DFT results

Crystal & Space group & Method & Result \\
\hline
Ca9(O2)(OH)16 & C2/m & DFT-r2SCAN & density 2.25 g/cm³; cohesive energy 4.49 eV/atom \\
Th$_{2}$Sc$_{2}$SnSiC & C2/m & DFT-r2SCAN & density 7.37 g/cm³; energy above competing phases -21 meV/atom; cohesive energy 5.87 eV/atom; states at Fermi level 0.57 per eV per atom \\
Ta$_{18}$Ru$_{7}$ & I4/mmm & DFT-r2SCAN & density 15.76 g/cm³; energy above competing phases 47 meV/atom; cohesive energy 7.77 eV/atom; states at Fermi level 0.51 per eV per atom \\
CsMgBi & P4/nmm & DFT-r2SCAN & density 5.24 g/cm³; energy above competing phases -125 meV/atom; cohesive energy 2.19 eV/atom \\
BiAs3O9 & Cc & DFT-r2SCAN & density 4.50 g/cm³; energy above competing phases 45 meV/atom; cohesive energy 4.07 eV/atom \\
CaY$_{3}$MgInSe$_{8}$ & Pmc2$_{1}$ & r²SCAN+rVV10 & density 4.48 g/cm³; energy above competing phases 21 meV/atom; cohesive energy 4.77 eV/atom \\
Zr$_{3}$Ta$_{2}$Ga$_{3}$C & P4/mmm & DFT-r2SCAN & density 9.19 g/cm³; energy above competing phases 284 meV/atom; cohesive energy 5.89 eV/atom; states at Fermi level 0.72 per eV per atom \\
Cu2Al2Te3S & C2 & r²SCAN+rVV10 & density 5.04 g/cm³; energy above competing phases 33 meV/atom; cohesive energy 3.80 eV/atom \\